[HSE06] V5Al2C3 in R-3m: formation energy from the elements = -0.66 eV per atom
[r²SCAN+D3(BJ)] TaNbSe in Imma: formation energy from the elements = -0.58 eV per atom
[r2SCAN] Zn2CdHg2Se2Te3 in P1, P1 site ordering, fraction of unlike pairs = 59% (remark: doubtful: it includes the strain energy of another functional's geometry): formation energy from the elements = -0.45 eV per atom
[RPA@PBEsol] NiMo in Pm-3m (remark: doubtful: it includes the strain energy of another functional's geometry): formation energy from the elements = 0.30 eV per atom